Calculated properties

compound; case; method; net spin on all the N atoms [electrons]; net spin on all the O atoms [electrons]; net spin on all the Si atoms [electrons]
β-Si3N4; complex formed by an oxygen-for-nitrogen substitution and a silicon antisite on the nitrogen site, -1 charge state, spin-1/2, at N sites with 3 and 3 Si neighbors at average distances of 1.74 and 1.74 Å respectively, near-C1 symmetry; HSE06; 0.20; 0.07; 0.73